Within rev-vdW-DF2 on r²SCAN+rVV10 geometries, one Ar atom in amorphous Zr2Al2O7 (at one cell's lowest site, centred 2.15 Å from the nearest atom of the undisturbed glass, closest contact Ar to O 2.60 Å) (remark: not checked against measurements; a learned potential made the glass) is found to have a solution energy (relative to the free gas, negative if bound) of 1.35 eV. Mn on a lattice site in Ta (P4₂/mnm) (energetically preferred site among the inequivalent ones) was studied in RPBE on r²SCAN geometries (remark: not checked against measurements), where its heat of solution of Mn from bulk manganese equals -0.07 eV. Within r²SCAN+rVV10 on r²SCAN geometries, interstitial Mo in amorphous Hf₂Si₂O₅N₂ (total charge +2, EF halfway between the band edges, sample mean over cells with the metal at each cell's lowest-energy site) (remark: not checked against measurements; a learned potential made the glass) is found to have an insertion energy relative to bulk Mo of 1.91 eV and a solution energy referenced to the isolated Mo atom of -4.08 eV. Within PBEsol on r²SCAN geometries, amorphous silicon oxycarbide with 9% C and without H, containing one interstitial Ni atom (total charge +2, EF halfway between the band edges, sample mean over cells with the metal at each cell's lowest-energy site) (remark: not checked against measurements; the glass is a bond-switching model) is found to have an insertion energy relative to bulk Ni of 4.87 eV and a solution energy referenced to the isolated Ni atom of -0.59 eV. A Cu-on-Si substitution in Ni₃Si (Pm-3m) was studied in RPBE on r²SCAN geometries (remark: not checked against measurements), where its Cu impurity formation energy, referenced to bulk Cu and bulk Si equals 2.12 eV. Within r²SCAN, I trapped at a vacancy of Pt in PtAl2 (Fm-3m) (I next to 8 Al, including the vacancy's formation, I taken from I2 gas, removed Pt referred to the pure element) (remark: not checked against measurements) is found to have a heat of solution without zero-point correction of 3.42 eV and a solution energy E_sol including zero-point energy of 3.43 eV. interstitial Li in amorphous TiSi₂O₆ (total charge +1, EF halfway between the band edges, sample mean over cells with the metal at each cell's lowest-energy site) was studied in PBEsol on r²SCAN geometries (remark: not checked against measurements; a learned potential made the glass), where its insertion energy relative to bulk Li equals -3.01 eV and its solution energy referenced to the isolated Li atom equals -4.69 eV. Within r²SCAN, interstitial Br in Pd (Fm-3m) (most stable site, Br next to 6 Pd, Br taken from HBr with release of H2) (remark: not checked against measurements; run without spin, though r2SCAN would give the crystal moments; the small cell strains the interstitial, raising its energy) is found to have a heat of solution without zero-point correction of 4.47 eV and a solution energy E_sol including zero-point energy of 4.49 eV. interstitial Pt in amorphous Ru₅₀Zr₅₀ (initial guess: largest voids, structure relaxed, mean across sites) was studied in PBEsol on r²SCAN geometries (remark: not checked against measurements; a learned potential made the glass), where its insertion energy relative to bulk Pt equals -1.40 eV and its saddle-point solution energy of the lowest-barrier hop vs. bulk Pt equals -0.19 eV. Co_i in a-C:H with 36 at.% H (total charge +1, EF halfway between the band edges, sample mean over cells with the metal at each cell's lowest-energy site) was studied in r²SCAN+rVV10 on r²SCAN geometries (remark: not checked against measurements; the glass is a bond-switching model), where its insertion energy relative to bulk Co equals 2.26 eV and its solution energy referenced to the isolated Co atom equals -2.63 eV. Within HSE06 on r²SCAN geometries, an isolated Rh atom dissolved in compacted a-SiO₂ (total charge +1, EF halfway between the band edges, sample mean over cells with the metal at each cell's lowest-energy site) (remark: not checked against measurements; the glass is a bond-switching model) is found to have a solution energy referenced to the isolated Rh atom of -1.74 eV. A Sn-on-N substitution in Nb₂N (P-31m) (lowest-energy inequivalent site, rich limits bounded by the elemental phases or spontaneous vacancy formation, competing compounds not considered) was studied in PBEsol on r²SCAN geometries (remark: not checked against measurements), where its Sn impurity formation energy in the Nb-rich limit, referenced to bulk Sn equals 6.13 eV and its Sn impurity formation energy in the N-rich limit, referenced to bulk Sn equals 9.34 eV. Within PBEsol on r²SCAN geometries, interstitial P in amorphous Ru₃₇Ta₃₇N₂₆ (initial guess: largest voids, structure relaxed, mean across sites) (remark: not checked against measurements; a learned potential made the glass) is found to have an insertion energy relative to bulk P of -0.52 eV. Within r²SCAN, a Sn-on-B substitution in TaB₂ (P6/mmm) (remark: not checked against measurements; the ideal crystal is unstable in this method) is found to have a Sn impurity formation energy, referenced to bulk Sn and bulk B of 9.30 eV. Within RPBE on r²SCAN geometries, interstitial Ga in RuSi (Pm-3m) (remark: not checked against measurements; it pushes an atom of Si off its site) is found to have a heat of solution of Ga from bulk gallium of 6.15 eV. Within optB86b-vdW on r²SCAN geometries, interstitial Cr in Nb (Im-3m) (remark: not checked against measurements) is found to have a heat of solution of Cr from bulk chromium of 3.09 eV. Within PBEsol on rescaled r²SCAN geometries, interstitial B in V₂AlC (P6₃/mmc) (lowest-energy site, B coordinated by 3 Al and 3 V, referenced to α-rhombohedral B) (remark: not checked against measurements) is found to have a heat of solution without zero-point correction of 1.81 eV. Within r²SCAN, a Zn-on-Si substitution in IrSi (Pnma) (chemical potentials bounded by the elemental phases or spontaneous vacancy formation, competing compounds not considered) (remark: not checked against measurements) is found to have a Zn impurity formation energy in the Ir-rich limit, referenced to bulk Zn of 0.17 eV and a Zn impurity formation energy in the Si-rich limit, referenced to bulk Zn of 1.64 eV. an added tungsten atom in amorphous SiO₂ of normal density made by bond switching (total charge +2, EF halfway between the band edges, sample mean over cells with the metal at each cell's lowest-energy site) was studied in r²SCAN (remark: not checked against measurements; the glass is a bond-switching model), where its insertion energy relative to bulk W equals 6.96 eV and its solution energy referenced to the isolated W atom equals -0.96 eV. Within PBEsol on r²SCAN geometries, a Pd-on-W substitution in WC (P-6m2) (chemical potentials bounded by the elemental phases or spontaneous vacancy formation, competing compounds not considered) (remark: not checked against measurements) is found to have a Pd impurity formation energy in the W-rich limit, referenced to bulk Pd of 3.60 eV and a Pd impurity formation energy in the C-rich limit, referenced to bulk Pd of 3.10 eV. A Sn-on-N substitution in VN (P-6m2) (chemical potentials bounded by the elemental phases or spontaneous vacancy formation, competing compounds not considered) was studied in r²SCAN (remark: not checked against measurements), where its Sn impurity formation energy in the V-rich limit, referenced to bulk Sn equals 10.24 eV and its Sn impurity formation energy in the N-rich limit, referenced to bulk Sn equals 12.95 eV. interstitial Mo in amorphous GeSe (total charge +1, EF halfway between the band edges, sample mean over cells with the metal at each cell's lowest-energy site) was studied in HSE06 on r²SCAN geometries (remark: not checked against measurements; a learned potential made the glass; an electronic state is unsure), where its solution energy referenced to the isolated Mo atom equals -4.84 eV. Within PBEsol on r²SCAN geometries, a Be-on-Ta substitution in Ta₄N₅ (I4/m) (chemical potentials bounded by the elemental phases or spontaneous vacancy formation, competing compounds not considered) (remark: not checked against measurements) is found to have a Be impurity formation energy in the Ta-rich limit, referenced to bulk Be of 1.78 eV and a Be impurity formation energy in the N-rich limit, referenced to bulk Be of -1.05 eV. Within optB86b-vdW on r²SCAN geometries, a Sn-on-Si substitution in Mo₃Si (Pm-3n) (remark: not checked against measurements) is found to have a Sn impurity formation energy, referenced to bulk Sn and bulk Si of 1.72 eV. Within PBEsol on r²SCAN geometries, interstitial Zr in amorphous TaC (initial guess: largest voids, structure relaxed, mean across sites) (remark: not checked against measurements; a learned potential made the glass; an estimate, as the glass settled further at some sites; the glass settled further at some sites) is found to have an insertion energy relative to bulk Zr of -2.28 eV. interstitial Rh in amorphous Si₂N₂O (total charge +2, EF halfway between the band edges, sample mean over cells with the metal at each cell's lowest-energy site) was studied in r²SCAN (remark: not checked against measurements; a learned potential made the glass; the guest binds to a flaw of the glass in some cells), where its insertion energy relative to bulk Rh equals 4.89 eV and its solution energy referenced to the isolated Rh atom equals -0.52 eV. A Mn-on-Si substitution in TiSi (Pnma) was studied in PBEsol on r²SCAN geometries (remark: not checked against measurements), where its Mn impurity formation energy, referenced to bulk Mn and bulk Si equals 2.12 eV. Within r²SCAN, interstitial Pt in TiTaN₂ (I4₁/amd) (atomically ordered alloy) (remark: not checked against measurements; it pushes an atom of N off its site) is found to have a heat of solution of Pt from bulk platinum of 8.81 eV. Fe on Ti's site in TiSi2 (Cmcm) (rich limits set by the pure elements or spontaneous vacancies, ignoring other compounds) was studied in PBEsol on r²SCAN geometries (remark: not checked against measurements), where its Fe impurity formation energy in the Ti-rich limit, referenced to bulk Fe equals 2.45 eV and its Fe impurity formation energy in the Si-rich limit, referenced to bulk Fe equals 0.44 eV. Within PBEsol on r²SCAN geometries, Pt on Ni's site in Ni2Si (Pnma) (the lowest of the inequivalent sites) (remark: not checked against measurements) is found to have a Pt impurity formation energy, referenced to bulk Pt and bulk Ni of 0.18 eV. Vacancy-trapped phosphorus in Co (P6₃/mmc) (ferromagnetic host, phosphorus adjacent to 12 cobalt atoms, counting the energy to form the vacancy, supplied by PH₃ giving off H₂) was studied in PBEsol on rescaled RPBE geometries (remark: not checked against measurements), where its heat of solution without zero-point correction equals -1.15 eV and its ZPE-corrected solution energy (ZPE from RPBE) equals -1.35 eV. The V_Zr–F complex in ZrSi₂ (Cmcm) (F with 1 Si neighbours, host Si displaced off lattice sites, vacancy formation included, F from HF releasing H₂, removed Zr referenced to the pure element) was studied in r²SCAN+rVV10 on rescaled r²SCAN geometries (remark: not checked against measurements), where its heat of solution without zero-point correction equals 4.28 eV and its zero-point-corrected dissolution energy (zero-point term from r²SCAN) equals 4.23 eV.